Simulation summary

formula	space group	method	result	experiment
manganese sulfide (MnS)	R-3m, no. 166	r²SCAN+rVV10	hole mass (harmonic mean over directions) 0.353 m_e; largest spin moment on one atom 4.331 μB	MnS (α, Fm-3m): ordered moment = 5 μB (for Mn, low temperature, neutron diffraction)
yttrium aluminum antimonide (Y<sub>4</sub>AlSb<sub>5</sub>)	I4/m, no. 87	MACE-MPA-0 (machine-learned potential)	lowest optical phonon at the zone centre (negative if imaginary) -151.7 cm⁻¹	-